## damiaoite (PtIn$_{2}$)
WC results
density of states within about 0.4 eV of the Fermi level: 0.415 states/eV per atom

## hexagonal Nb1 S1 (P-6m2), niobium-site tantalum (TaNb), 5.56% Ta substitution
GGA-PBEsol results
density of states within about 0.4 eV of the Fermi level: 0.582 states/eV per atom

## monoclinic ordered Hf$_{0.25}$Zr$_{0.5}$Ti$_{0.25}$Si (Pm), neutral zirconium vacancy (VZr) (site 1 of 2), simulation box of 32 atoms
GGA-PBEsol results
density of states within about 0.4 eV of the Fermi level: 0.423 states/eV per atom

## trigonal C1 Ge1 Si14 (P3m1), germanium-site gallium (GaGe), 1 of 4 replaced
GFN1-xTB (tight binding) results
density of states within about 0.4 eV of the Fermi level: 0.107 states/eV per atom